| Crystal | Symmetry | System | Method | Remark | Result |
|---|---|---|---|---|---|
| rhombohedral Zr2V3Ir | R-3m | - | r2SCAN | - | electronic density of states near the Fermi level (within about 0.2 eV) 0.535 states/eV per atom; orientationally averaged unscreened plasma frequency 3.149 eV; ħω_p,ab 3.028 eV; Drude plasma frequency for light polarized along c 3.378 eV; orientation-averaged ρλ product 20.98 10⁻¹⁶ Ω m²; ab-plane ρ × λ 22.44 10⁻¹⁶ Ω m² |
| monoclinic MgAgInSn | Cm | - | LDA | - | electronic density of states near the Fermi level (within about 0.2 eV) 0.337 states/eV per atom; mean carrier speed at the Fermi energy 7.028 10⁵ m/s |
| orthorhombic Ta3Ru4Cu | Pmmm | - | HISS+SOC | - | electronic density of states near the Fermi level (within about 0.2 eV) 0.084 states/eV per atom |
| tetragonal CeCoGe3 | I4mm | uniaxial ε_[100] = +1%, ε⊥ = 0 | r²SCAN+SOC | - | electronic density of states near the Fermi level (within about 0.2 eV) 1.230 states/eV per atom; energy relative to the unstrained structure 1.133 meV atom⁻¹; uniaxial tensile stress (negative in compression) 1.871 GPa |
| monoclinic CoTe5 | P2/m | pressurized to 3 GPa | PBEsol+SOC | - | electronic density of states near the Fermi level (within about 0.2 eV) 0.562 states/eV per atom |
| rhombohedral La4Sc | R-3m | pressurized to 1 GPa | r2SCAN | - | electronic density of states near the Fermi level (within about 0.2 eV) 1.479 states/eV per atom |
| Y5Ge | C2/m | - | PBEsol | doubtful: the average over energy may be far from the value at the Fermi level itself, and can even change the other way | electronic density of states near the Fermi level (within about 0.2 eV) 1.343 states/eV per atom |
| monoclinic Co2Fe | C2/c | - | PBEsol+SOC | - | electronic density of states near the Fermi level (within about 0.2 eV) 1.099 states/eV per atom; highest spin moment of any atom 2.470 Bohr magnetons; maximum absolute site-resolved orbital moment m_orb 0.075 Bohr magnetons |
| cubic MgLuPdAg | F-43m | - | LDA | - | electronic density of states near the Fermi level (within about 0.2 eV) 0.578 states/eV per atom; mean carrier speed at the Fermi energy 6.835 10⁵ m/s |
| hexagonal Lu4SnC2Sb | P-6m2 | - | PBEsol | - | electronic density of states near the Fermi level (within about 0.2 eV) 0.326 states/eV per atom; Voigt–Reuss–Hill shear modulus 63.26 GPa; polycrystalline Young's modulus (Hill) 155.3 GPa; stiffness matrix element C11 181.1 GPa; stiffness matrix element C12 49.04 GPa; stiffness matrix element C13 52.41 GPa |
| cubic Ni2CoGa | F-43m | - | WC | - | electronic density of states near the Fermi level (within about 0.2 eV) 1.470 states/eV per atom; mean carrier speed at the Fermi energy 1.720 10⁵ m/s; spin polarization near the Fermi level -64.83 %; highest spin moment of any atom 1.126 Bohr magnetons |
| orthorhombic La2ZrNbGe2 | Immm | - | PBEsol | - | electronic density of states near the Fermi level (within about 0.2 eV) 0.922 states/eV per atom; Voigt–Reuss–Hill shear modulus 28.53 GPa; polycrystalline Young's modulus (Hill) 75.40 GPa; ν_VRH 0.322; isotropic aggregate VP 3.887 km/s; transverse wave speed cT in a polycrystalline solid 1.993 km/s |